DFT results

[RPBE//rev-vdW-DF2] cyclo[C(CH3)(SiH2)CHCHCHCH]* → MeCp* + SiH2* on Si-terminated PtSi(011) (b < a < c) (remark: not checked against measurements): surface reaction energy ΔE, each adsorbate in its own cell = 0.18 eV
[scalar-relativistic CCSD(T)] Sr + W system (two neutral atoms in free space), lowest electronic state found, classical scattering, repulsive part of the potential, vs. center-of-mass energy (remark: not checked against measurements; less sure, as one determinant describes the pair poorly): transport cross-section σtr at E = 100 eV = 5.05 Å², transport cross-section σtr at E = 300 eV = 3.26 Å², transport cross-section σtr at E = 1000 eV = 1.85 Å²
[binary-encounter-Bethe (BEB) theory on Hartree-Fock orbitals with an ωB97M-V threshold] gaseous TaHCl, name: chlorohydridotantalum (remark: not checked against measurements; Hartree-Fock's electronic state may differ from DFT's; a ground state's spin is unsure): σ_ion (total, electron impact, 50 eV) = 9.01 Å², σ_ion (total, electron impact, 70 eV) = 9.13 Å², σ_ion (total, electron impact, 100 eV) = 8.60 Å², σ_ion (total, electron impact, 200 eV) = 6.56 Å², σ_ion (total, electron impact, 500 eV) = 3.75 Å², σ_ion (total, electron impact, 1000 eV) = 2.25 Å²
[ωB97M-V//ωB97X-D3(BJ)] dissociative electron attachment to gas-phase AsI producing As⁻ and I (remark: not checked against measurements): thermodynamic threshold (T = 0 K) = 1.20 eV
[ωB97M-V//ωB97X-D3(BJ)] the gas-phase dissociation CuCl(N2)⁻ → CuCl⁻ + N2 (remark: not checked against measurements): reaction energy for dissociation at 0 K = 0.18 eV
[rev-vdW-DF2] Al–F bond cleavage (Al(CH3CH(CH2)CH3)2F* → Al(CH3CH(CH2)CH3)2* + F*) on the Al/Co termination of CoAl(110) (remark: this method missed its lab check; only an estimate, as no saddle converged): intrinsic activation energy of the surface step, from the adsorbed reactant = 0.61 eV, apparent activation energy relative to the gas-phase reactant = -1.39 eV
[r²SCAN+rVV10] SiHCl3/Si(100)-p(2×2), clean surface with buckled dimers, molecular adsorbate, areal density 0.85 nm⁻² (remark: at best metastable, as a reacted form is lower in r2SCAN+rVV10): shortest non-bonded adsorbate Cl to surface Si distance = 3.01 Å, maximum adsorption-induced Si–Cl bond length change = 0.027 Å, maximum adsorption-induced Si–H bond length change = -0.002 Å
[hybrid DFT (HSE06)] IGZO (space group No. 10), Al–Zn defect pair (AlGa–ZnGa), Ga and Zn ordered in rows, charge 0, spin 1/2, about Cs symmetry, nucleus: In with 6 O at 2.15 to 2.27 Å, 3.12 Å from the atom with the most spin (remark: the isotropic part lacks core polarization): principal ¹¹⁵In hyperfine coupling constant of smallest magnitude = -12.4 MHz, ¹¹⁵In A-tensor principal component (middle in magnitude) = -12.7 MHz, largest-magnitude principal value of the ¹¹⁵In hyperfine tensor = -14.4 MHz
[PBE0-D3(BJ) on r²SCAN+rVV10 geometries] amorphous Si36O75H6 cell representing SiO2 with one OH per six silicon atoms, reaction Si-OH + HCl → Si-Cl + H2O of one molecule with one Si-OH bond, at one 1.61 Å bond selected for a low transition-state energy, attacked Si coordinated by 4 O, leaving O by 1 H and 1 Si, Si–O–H angle 125° (remark: the glass is a bond-switching model; the highest of 2 saddles): calculated E_LUMO − E_HOMO at Γ for the TS cell = 6.43 eV
[DFT (r2SCAN)] CaF2 (space group Fm-3m), interstitial As (remark: this charge state isn't settled): Q_Bader(As), q = +4 = 2.53 e, Q_Bader(As), q = +3 = 2.09 e, Q_Bader(As), q = +2 = 1.42 e, Q_Bader(As), q = +1 = 0.74 e, Q_Bader(As), q = 0 = 0.09 e, Q_Bader(As), q = -1 = -0.58 e
[DFT (LDA)] AlN (wurtzite), Zn content 16.7% and Hf content 16.7% of cation sites, (0001) film, equibiaxial strain -2%, one SQS realization, cell contents Al32Zn8Hf8N48 (remark: not checked against measurements): a-axis lattice parameter = 3.129 Å, unit-cell parameter c = 5.105 Å
[transition-state theory on r²SCAN+rVV10 (no better than guessing on published processes)] bare Ru(0001) vs. a-Ta2O5 (4.7 OH/nm²), initial uptake of bis(ethylcyclopentadienyl)ruthenium after the inhibitor (dimethylamino)trimethylsilane (100 Pa; a full layer wherever it stays), P_prec = 10 Pa (remark: this method missed its lab check on sticking probabilities; first steps on ideal surfaces, not a film's selectivity; one patch of a glass that a learned potential made; the slab has a lower form; this approach missed its lab check on selectivity; uptake on Ru(0001) is rough): log10 of the uptake rate ratio of Ru(0001) to Ta2O5 at 150 °C = 70.0